Calculated properties

Calculations on a Zr-for-Ta substitution (Zr_Ta) (next to 10 Co and 2 Rh) in Ta₃RhCo₈ intermetallic in P2/m, monoclinic (1 out of 6) with HSE yield a density of states within about 0.4 eV of the Fermi level of 0.341 states/eV per atom.
Calculations on neutral B on the Ni site (B_Ni) in magnesium nickel boride Mg₂Ni₃B in R3̄m, rhombohedral (supercell of 24 atoms) with DFT-LDA yield a density of states within about 0.4 eV of the Fermi level of 0.420 states/eV per atom.